DFT results

Compound & Symmetry & Method & Electronic DOS at the Fermi energy [per eV per atom] \\
\hline
LaSnSb2 & P4/nmm & r²SCAN+rVV10 & 0.54 \\
Sr$_{2}$AlGe & P2$_{1}$/m, monoclinic & DFT (r2SCAN) & 0.53 \\
TiNb$_{3}$V$_{8}$ & P3m1, trigonal & DFT (r2SCAN) & 1.22 \\
Sr4Ni & Pm-3m & DFT (r2SCAN) & 0.69 \\
ordered Ba$_{0.75}$Ca$_{0.25}$Zn$_{2}$ & P3m1, trigonal & DFT (r2SCAN) & 0.50 \\
Y$_{2}$Mg$_{3}$Au$_{4}$ & P$\bar{3}$m1, trigonal & DFT (r2SCAN) & 0.52 \\
HfNbSnB & P$\bar{3}$m1, trigonal & DFT (r2SCAN) & 0.45 \\
Hf4Ti2C3P3 & C2/c & DFT (r2SCAN) & 0.46 \\
Cu$_{10}$Ge$_{3}$ & P6$_{3}$/m, hexagonal & DFT (r2SCAN) & 0.21 \\
SrZnSi$_{2}$ & Pnma, orthorhombic & DFT (r2SCAN) & 0.13 \\
MnCo$_{3}$ & I4/mmm, tetragonal & DFT (r2SCAN) & 0.62 \\
Ca$_{3}$Ni$_{6}$Pd$_{2}$Pt & R$\bar{3}$m, rhombohedral & DFT (r2SCAN) & 0.57 \\
LaInAl3 & Imma & DFT (r2SCAN) & 0.35 \\
Y$_{4}$C$_{7}$ & P2$_{1}$/c, monoclinic & DFT (r2SCAN) & 0.005 \\
ScMnCu$_{4}$Al$_{2}$ & P4/mmm, tetragonal & DFT (r2SCAN) & 0.31 \\
SrNi$_{2}$Ga$_{2}$ & I4/mmm, tetragonal & DFT (r2SCAN) & 0.68 \\
Sc6GeSi2S3 & C2/m & DFT (r2SCAN) & 0.23 \\
Y$_{3}$CuAl$_{3}$Ge$_{2}$ & P$\bar{6}$2m, hexagonal & DFT (r2SCAN) & 0.37 \\
Nb$_{2}$PtAl$_{3}$ & P6$_{3}$/mmc, hexagonal & DFT (r2SCAN) & 0.22 \\
SrAg$_{3}$In$_{9}$ & C2/m, monoclinic & DFT (r2SCAN) & 0.38 \\
Y$_{3}$Rh$_{2}$AgIn$_{3}$ & P$\bar{6}$2m, hexagonal & DFT (r2SCAN) & 0.64 \\
erbium monosilicide & Pnma, orthorhombic & DFT (r2SCAN) & 0.42 \\
Pd$_{8}$In$_{2}$P & P4/mmm, tetragonal & DFT (r2SCAN) & 0.25 \\
Y$_{2}$Sc$_{2}$BiP & I4mm, tetragonal & DFT (r2SCAN) & 0.58 \\